Computed values

HgZnS2 in Pmn21, (100) surface, 9.8 Å film; hybrid DFT (HSE06); VBM depth below vacuum 6.40 eV
BaTiF₆ (112̄0) in #166, 7.4 Å film; DFT (r2SCAN); VBM depth below vacuum 9.63 eV
Cu₂HgGeSTe₃ (010) in #8, 12.7 Å film; DFT (r2SCAN); VBM depth below vacuum 5.21 eV
TlSe-type In₀.₅Ga₀.₅Te (100), 4.1 Å film; DFT (r2SCAN); VBM depth below vacuum 5.24 eV
Al₄PAsSb₂ (010) in #8, 4.1 Å film; hybrid DFT (HSE06); VBM depth below vacuum 5.87 eV
Ba₂SrSn₂Sb₄ (010) in #12, 10.7 Å film; DFT (LDA); VBM depth below vacuum 3.13 eV
Mg₆SSe₅ (010) in #12, 17.2 Å film; GAM; VBM depth below vacuum 4.97 eV
Cs2NaFeCl6 double perovskite in Fm-3m, (110) surface, 14.5 Å film; DFT (r2SCAN); VBM depth below vacuum 6.66 eV
elpasolite Rb₂NaCrF₆ (110), 5.9 Å film; DFT (r2SCAN); VBM depth below vacuum 5.16 eV
Pb₂CdS₃ (100) in #44, 10.6 Å film; hybrid DFT (HSE06); VBM depth below vacuum 4.74 eV
Hf₃Ti₂S₄Se₆ in #8, isolated sheet, 1 layer; mBEEF; VBM depth below vacuum 6.08 eV
BaZnTiSe₄, (100)-oriented film, about 12 Å thick (on the ordered crystal's own axes), with S for the outermost Se; hybrid DFT (HSE06); VBM depth below vacuum 6.31 eV
Mg₂ZnO₃ (001) in #129, 12.7 Å film; DFT-PBEsol; VBM depth below vacuum 5.07 eV
PbGe₂Br₆, isolated sheet; DFT (r2SCAN); VBM depth below vacuum 6.88 eV
Al₃B₂As₅ (112̄0) in #160, 7.5 Å film; hybrid DFT (HSE06); VBM depth below vacuum 5.59 eV
BaMgGe in P213, (110) surface, 10.2 Å film; DFT-PBEsol; VBM depth below vacuum 2.59 eV
Ba₂CdP₂ (100) in #36, 8.9 Å film; GAM; VBM depth below vacuum 3.29 eV
SrTiNiAs₂ (100) in #119, 3.9 Å film; DFT (r2SCAN); VBM depth below vacuum 3.89 eV
MgY2GeO6 in R-3, (11-20) surface, 8.1 Å film; DFT-PBEsol; VBM depth below vacuum 6.34 eV
BaMgO₂ (001) in #62, 12.0 Å film; HISS+SOC; VBM depth below vacuum 6.24 eV
Cu₂SnCl₆ in #146, isolated sheet, 4 layers; r2SCAN+D3(BJ) (remark: doubtful); VBM depth below vacuum 5.89 eV
HfWO₄ (110) in #109, 7.2 Å film; DFT (r2SCAN); VBM depth below vacuum 4.23 eV
ordered In₀.₂Ga₀.₈P (112̄0) in #160, 7.8 Å film; hybrid DFT (HSE06); VBM depth below vacuum 5.81 eV
GaAl₃As₃Sb (112̄0) in #156, 6.1 Å film; DFT-PBEsol; VBM depth below vacuum 5.18 eV